Computed values

r²SCAN predicts that the Cl-O pair (Cl off-centre on a vacant Al site and interstitial O) in CuAl2 in I4/mcm (θ phase structure, 96-site supercell, 2.93 Å apart, sharing 2 host neighbours, Cl beside 3 Al and 2 Cu, O beside 4 Al) has a shortest O-Al interatomic distance of 1.89 angstrom.